Calculated properties

formula  space group  functional  compression modulus [GPa]  lab value
monoclinic VW3Ge2Si6  C2/m  PBEsol  210  -
ThSc  P4/mmm  r²SCAN  54  -
monoclinic Na2AlInSi4O12  C2  PBE  105  -
monoclinic InGa2Al3AsP5  Cm  PET-OMat-S (machine-learned potential)  72  -
orthorhombic Fe2PtPd  Pmmm  EAM (force field)  187  -
gallium arsenide  -  optB88-vdW  58  bulk modulus 75 GPa (cubic)
rhombohedral CdZn4S5  R3m  Stillinger-Weber (force field)  79  -
In4SbAs2P  P-42m  PET-OMat-S+D3(BJ) (machine-learned potential)  52  -
tetragonal TiNiSi4  P4/mmm  PBEsol  149  -
orthorhombic FePtPdNi  Pmmm  PBEsol  224  -
cubic Si5Ge3  P-43m  LDA  89  -
orthorhombic Zr3Ru2WSi3  Amm2  MACE-MPA-0 (machine-learned potential)  191  -